ordered Sc3PTe1.5S0.5 (C2/m, No. 12) by r2SCAN => average net Bader charge per Sc atom 1.61 e, average net Bader charge per P atom -2.03 e, average net Bader charge per Te atom -1.31 e, average net Bader charge per S atom -1.67 e